* bilayer of α-In2Se3-type In2Te3 (fourfold side down) in AbBcA CbBaC stacking, sites lettered from the bottom, anions in capitals: rev-vdW-DF2 (remark: not checked against measurements; rough, as the gap is nearly or fully closed; a layer's own planes slip at some shifts, so it may keep its form only by symmetry; sensitive to the choice of valence shells) energy relative to AbBcA BaAcB stacking -4.45 meV per unit cell, van der Waals gap (distance between facing atomic planes) 3.107 angstrom
* amorphous InGaZnO4, reaction In-O + H2 → In-H + H-O of one molecule with one In-O bond, at one 2.26 Å bond picked as typical, with the attacked In bonded to 6 O, and the leaving O to 2 Zn and 2 In at angles of 90°, 99° and 132° to the bond: rev-vdW-DF2 on r2SCAN+rVV10 geometries (remark: barely checked against measurements; a learned potential made the glass; probably about 0.2 eV too low, to judge by coupled cluster on molecules; the search is unsure in glasses with a metal; reducing the cations instead may be far more favourable) transition-state energy relative to the gas-phase molecule and pristine glass 1.72 eV, ΔE‡ relative to the molecule's lowest minimum beside the bond 0.77 eV